ordered Zr₀.₅Ti₀.₅Si [#11], (100) facet, 5.1 Å thin film
functional: GGA-PBEsol
D(E) averaged from about 0.2 eV below to about 0.2 eV above E_F: 0.682 states/eV per atom

RuMnP₂ [#26], (010) facet, 6.1 Å thin film
functional: r²SCAN+rVV10
D(E) averaged from about 0.2 eV below to about 0.2 eV above E_F: 0.583 states/eV per atom
spin polarisation in the vicinity of the Fermi level: -25.40 %
highest spin magnetic moment among all atomic sites: 2.470 μB

ordered Hf₀.₅Zr₀.₅N [#187], (112̄0) facet, 9.5 Å thin film
functional: GGA-PBEsol
D(E) averaged from about 0.2 eV below to about 0.2 eV above E_F: 0.507 states/eV per atom

Ga₂Li₃ [#166], (0001) facet, 18.4 Å thin film
functional: r²SCAN
D(E) averaged from about 0.2 eV below to about 0.2 eV above E_F: 0.330 states/eV per atom